Calculated properties

We ran r²SCAN on Ag7In3 (space group C2/m, monoclinic) and found that its N(E) within ~0.2 eV of EF is 0.260 states/eV per atom.

We ran HSE on a (10-10) slab of LaRhIn (space group P-62m, hexagonal) (film 6.5 angstroms in thickness) and found that its N(E) within ~0.2 eV of EF is 0.555 states/eV per atom.

When a (100) slab of PtAu3In2 (space group C2/m, monoclinic) (film 19.0 angstroms in thickness) is calculated with DFT-LDA, the N(E) within ~0.2 eV of EF is 0.312 states/eV per atom.

When a (100) slab of ScCuB (space group Cmcm, orthorhombic) (film 5.1 angstroms in thickness) is calculated with GAM (remark: doubtful), the N(E) within ~0.2 eV of EF is 0.599 states/eV per atom.

We ran PBEsol+D3(BJ) on a (010) film of Mg3Ga2Al (about 7 Å thick ({001} on the underlying tetragonal axes), with In for the outermost Mg) (remark: doubtful) and found that its N(E) within ~0.2 eV of EF is 0.419 states/eV per atom.

We ran GGA-PBEsol on a (001) film of Pd6NiAl2 (about 12 Å thick ({110} on the underlying tetragonal axes), with Mg for the outermost Al) and found that its N(E) within ~0.2 eV of EF is 0.855 states/eV per atom, its spin polarization near EF is -31.51 % and its largest atomic spin magnetic moment is 0.408 μ_B.

We ran HSE on a (110) film of Pd8ZnIn2 (about 12 Å thick (on the ordered crystal's own axes), with Cd for the outermost In) and found that its N(E) within ~0.2 eV of EF is 0.259 states/eV per atom.

When a slab model of the (100) surface of Rh5Ge3 (about 14 Å thick, with gold in place of the outermost rhodium) is calculated with r2SCAN-L, the N(E) within ~0.2 eV of EF is 0.523 states/eV per atom.

We ran GGA-PBEsol on a (001) slab of Ca3Pd2As4 (space group C2/m, monoclinic) (film 16.1 angstroms in thickness) and found that its N(E) within ~0.2 eV of EF is 0.416 states/eV per atom.

When Hf3O (space group P6_322, hexagonal) is calculated with r2SCAN+D3(BJ), the N(E) within ~0.2 eV of EF is 0.501 states/eV per atom.

We ran TM on Co5Al (space group P-62m, hexagonal) and found that its N(E) within ~0.2 eV of EF is 1.117 states/eV per atom, its spin polarization near EF is -62.04 % and its largest atomic spin magnetic moment is 1.522 μ_B.

When the (11-20) surface of CaMgAu2 (space group R-3m) (7.0 Å film) is calculated with mBEEF, the N(E) within ~0.2 eV of EF is 0.378 states/eV per atom.

We ran r2SCAN+rVV10 on a (100) slab of TaRhNiZn (space group I-4m2, tetragonal) (film 7.7 angstroms in thickness) and found that its N(E) within ~0.2 eV of EF is 0.586 states/eV per atom.

When a (110) slab of MoFe4 (space group I4/m, tetragonal) (film 13.5 angstroms in thickness) is calculated with GGA-PBEsol, the N(E) within ~0.2 eV of EF is 0.855 states/eV per atom, the spin polarization near EF is -6.18 % and the largest atomic spin magnetic moment is 2.552 μ_B.

We ran HSE on a (110) slab of Ti5Ru4Al (space group P4/mmm, tetragonal) (film 6.5 angstroms in thickness) and found that its N(E) within ~0.2 eV of EF is 0.542 states/eV per atom.

When a (001) slab of ZrPtGa2 (space group Pnma, orthorhombic) (film 9.8 angstroms in thickness) is calculated with vdW-DF3-opt2, the N(E) within ~0.2 eV of EF is 0.593 states/eV per atom.

We ran r2SCAN+SOC on the (110) surface of Sc2Au3Ag (space group P4mm) (5.0 Å film) and found that its N(E) within ~0.2 eV of EF is 0.773 states/eV per atom.

When a (100) slab of CaPd2PAs (space group I4mm, tetragonal) (film 6.3 angstroms in thickness) is calculated with HSE, the N(E) within ~0.2 eV of EF is 0.279 states/eV per atom.

We ran GGA-PBEsol on a (11-20) slab of CaLaPd4Ga2 (space group P-6m2, hexagonal) (film 6.5 angstroms in thickness) (remark: doubtful) and found that its N(E) within ~0.2 eV of EF is 0.604 states/eV per atom.

We ran MS-PBEl on a (110) slab of ZrRhCuIn (space group F-43m, cubic) (film 11.3 angstroms in thickness) and found that its N(E) within ~0.2 eV of EF is 0.631 states/eV per atom.

When the (010) surface of Sr2ScZrO6 (space group P21/c) (5.8 Å film) is calculated with HSE, the N(E) within ~0.2 eV of EF is 0.744 states/eV per atom.

When Ti2TaMo6 (space group C2/m) is calculated with HISS, the N(E) within ~0.2 eV of EF is 0.655 states/eV per atom.

When Ti2NbCN2 (space group I4mm, tetragonal) is calculated with HSE, the N(E) within ~0.2 eV of EF is 0.273 states/eV per atom.

We ran HSE12 on a (101) slab of MgZrAg (space group P4/nmm, tetragonal) (film 12.6 angstroms in thickness) and found that its N(E) within ~0.2 eV of EF is 0.362 states/eV per atom.